{"formula": "splitting of SiH2CH3* into CH3* and SiH2* on the CoSi2(111) surface with silicon as the outermost layer", "xc": "rev-vdW-DF2", "carbon-silicon distance in the activated complex (bond being broken) [Å]": 2.24, "absolute value of the transition-state imaginary frequency, frozen slab [cm⁻¹]": 165, "net Bader charge of the adsorbate at the transition state [e]": -0.12, "zero-point vibrational energy correction to the forward reaction barrier [eV]": -0.02}
{"formula": "decomposition of surface-bound SiCl2CH3 to surface-bound CH3 and SiCl2 on silicon-terminated C54-TiSi2(111)", "xc": "rev-vdW-DF2", "carbon-silicon distance in the activated complex (bond being broken) [Å]": 2.27, "absolute value of the transition-state imaginary frequency, frozen slab [cm⁻¹]": 211, "net Bader charge of the adsorbate at the transition state [e]": -0.61, "zero-point vibrational energy correction to the forward reaction barrier [eV]": -0.03}
{"formula": "CH3 loss from Si(CH3)(OC(CH3)(CHC(CH3)(O)))* on Ir(111) to give SiOC(CH3)(CHC(CH3)(O))* and CH3*", "xc": "rev-vdW-DF2", "carbon-silicon distance in the activated complex (bond being broken) [Å]": 2.57, "absolute value of the transition-state imaginary frequency, frozen slab [cm⁻¹]": 104, "net Bader charge of the adsorbate at the transition state [e]": 0.79, "zero-point vibrational energy correction to the forward reaction barrier [eV]": -0.02}
{"formula": "the reaction SiICH2CHCH2* → CH2CHCH2* + SiI* on Ni/Si-terminated NiSi(111)", "xc": "rev-vdW-DF2", "carbon-silicon distance in the activated complex (bond being broken) [Å]": 2.51, "absolute value of the transition-state imaginary frequency, frozen slab [cm⁻¹]": 161, "net Bader charge of the adsorbate at the transition state [e]": -0.54, "zero-point vibrational energy correction to the forward reaction barrier [eV]": -0.04}